Computed values

Task: estimate the HSE result for Si substituting for Ge in YRu2Ge2 (I4/mmm) (1 in 10).
Answer: average DOS within approximately ±0.4 eV of the Fermi level 0.362 states/eV per atom

Task: estimate the HSE result for the (101̄0) Ca₃STe₂ surface (P6₃/mmc, hexagonal) (slab thickness = 3.7 Å).
Answer: calculated minimum vertical band gap 1.416 eV

Q: What does r2SCAN-L give for the neutral point defect Heᵢ in Pd₉Ag₂Sn intermetallic (P4/mmm, tetragonal) (simulation box of 24 atoms)?
A: The average DOS within approximately ±0.4 eV of the Fermi level is 0.814 states/eV per atom.

Task: estimate the GGA-PBEsol result for Au₄In₄Te₃Se₅ (P1, triclinic).
Answer: formation energy per atom -0.3 eV/atom

Task: estimate the GGA-PBEsol result for the point defect Hf_V in zirconium vanadium germanide (ZrVGe) (I4/mmm, tetragonal) (1-in-10 replacement).
Answer: average DOS within approximately ±0.4 eV of the Fermi level 0.631 states/eV per atom

Q: What does GGA-PBEsol give for Pb substituting for Si in LaV2Si2C (P4/mmm) (1 in 8)?
A: The substitution energy is 2.0 eV.

Q: What does HSE give for a (110) slab of barium gold germanide (Ba₃Au₂Ge₄) (C2/m, monoclinic) (slab thickness = 8.3 Å)?
A: The average DOS within approximately ±0.2 eV of the Fermi level is 0.401 states/eV per atom.

Q: What does LDA give for the point defect Si_In (8-fold site) in Ca₃Zn₈In₃ intermetallic (C2/m, monoclinic) (1-in-6 replacement)?
A: The average DOS within approximately ±0.4 eV of the Fermi level is 0.392 states/eV per atom.

Task: estimate the r²SCAN result for a (0001) slab of BaPb₃ intermetallic (R3̄m, rhombohedral) (slab thickness = 22.6 Å).
Answer: mean distance to the closest neighbouring atom 3.374 Å, separation of the film's two opposite outermost atomic planes 20.12 Å and min. internuclear distance 3.177 Å

Task: estimate the HISS result for Cs₃VO₂S₂ (Imm2, orthorhombic) (remark: doubtful).
Answer: hole effective mass (harmonic mean over directions) 1.950 m_e

Task: estimate the r2SCAN+rVV10 result for a (101̄0) slab of copper iron aluminum oxide (Cu₂FeAlO₄) (P3̄m1, trigonal) (slab thickness = 4.9 Å) (remark: doubtful: it includes the strain energy of another functional's geometry).
Answer: γ_surf 1.0 J/m2

Q: What does GGA-PBEsol give for magnesium scandium silicide (MgSc₂Si₂) (P4/mbm, tetragonal)?
A: The formation energy per atom is -0.7 eV/atom.

Task: estimate the LDA result for the neutral point defect Cuᵢ in In₂Al₄P₅Sb (P3m1, trigonal) (relative to the pure elements, supercell of 36 atoms) (remark: doubtful: it includes the strain energy of another functional's geometry).
Answer: formation energy E_f 1.4 eV

Q: What does HSE06+D3(BJ) give for a sheet of niobium selenide (Nb₂Se₃) (P3m1, trigonal) (1 monolayer) (remark: doubtful)?
A: The WF is 5.3 eV.

Task: estimate the HSE result for Y₃Ta₆ON₁₁ (Cm, monoclinic) (pair in the far arrangement) (remark: doubtful: it includes the strain energy of another functional's geometry).
Answer: pair binding energy (negative = bound) 1.243 eV

Task: estimate the GGA-PBEsol result for the (110) caesium peroxide surface (Cmce, orthorhombic) (slab thickness = 15.9 Å).
Answer: electron affinity (EA) 0.8 eV

Q: What does TM give for the (100) Sr₂ZnNAs surface (P2₁/m, monoclinic) (slab thickness = 13.0 Å)?
A: The calculated minimum vertical band gap is 0.442 eV.

Experimentally, Bi2Te3 (R-3m) has an electron affinity of 5.2 eV.
Q: What does r2SCAN+D4 give for a sheet of dibismuth tritelluride (R3m, rhombohedral) (2-layer)?
A: The electron affinity (EA) is 4.5 eV.

Q: What does r2SCAN-L give for Pb substituting for Al in Ti2Al (I4/mmm) (1 in 9) (remark: doubtful: it includes the strain energy of another functional's geometry)?
A: The substitution energy is 1.2 eV.

Q: What does LDA give for the (100) CdGaNO surface (Pca2₁, orthorhombic) (slab thickness = 11.6 Å)?
A: The electron affinity (EA) is 5.0 eV.

Task: estimate the vdW-DF-cx result for Ti substituting for V (next to 4 Al, 1 Mn and 9 V) in V4MnAl (P4/mmm) (1 in 16) (remark: doubtful: it includes the strain energy of another functional's geometry).
Answer: substitution energy -0.2 eV

Task: estimate the GGA-PBEsol result for a (001) film of Ta₂Rh₂In intermetallic (≈8-Å-thick layer with the outermost Ta substituted by Mo, indices in the ordered crystal's lattice basis).
Answer: mean distance to the closest neighbouring atom 2.636 Å, vertical distance between the top and bottom atoms 6.252 Å and nearest-neighbor distance between a substituted site and the rest of the film 2.577 Å

Task: estimate the SG4 result for a (110) slab of ScZr₂Bi intermetallic (Cmcm, orthorhombic) (slab thickness = 8.3 Å) (remark: doubtful: it includes the strain energy of another functional's geometry).
Answer: γ_surf 1.7 J/m2

Task: estimate the BEEF-vdW result for the point defect Bi_Sn in Hf₄NiSn intermetallic (P4/mcc, tetragonal) (1-in-4 replacement).
Answer: substitution energy 0.8 eV

Q: What does HISS give for the point defect Zn_Al in Ag₇Al intermetallic (P4/mmm, tetragonal) (1-in-4 replacement) (remark: doubtful)?
A: The average DOS within approximately ±0.4 eV of the Fermi level is 0.250 states/eV per atom.

Q: What does HSE06+D3(BJ) give for the point defect Br_Te in Sb₂Se₂Te (R3̄m, rhombohedral) (1-in-7 replacement) (remark: doubtful: it includes the strain energy of another functional's geometry)?
A: The substitution energy is -0.2 eV.

Task: estimate the HSE result for Sc₈C₂BiPb₃ (Amm2, orthorhombic).
Answer: average DOS within approximately ±0.4 eV of the Fermi level 0.420 states/eV per atom and formation energy referenced to the I4/mmm phases of Sc₄CPb₂ and Sc₄CBi₂ -5.046 meV atom⁻¹

Q: What does rev-vdW-DF2 give for a (110) film of YZr₂Ga intermetallic (film thickness ~8 Å, plane indexed on the ordered lattice)?
A: The average DOS within approximately ±0.2 eV of the Fermi level is 1.149 states/eV per atom.

Task: estimate the r²SCAN result for a sheet of Sn2NiF6 (P-3) (1 layer).
Answer: conduction-band effective mass 2.64 m_e

Q: What does HSE give for Zn₃Ga₂Si₃N₈ (Cmm2, orthorhombic)?
A: The calculated widest DOS gap near the Fermi level EF is 1.671 eV and the calculated E_LUMO − E_HOMO is 1.671 eV.

Task: estimate the r²SCAN result for the point defect I_Br (next to 3 Mn) in a sheet of lead manganese bromide (PbMn₂Br₆) (1-in-18 replacement).
Answer: IP 6.6 eV

Task: estimate the WC result for Y₃Rh₂PdIn₃ intermetallic (P6̄2m, hexagonal).
Answer: calculated bandgap 0.0 eV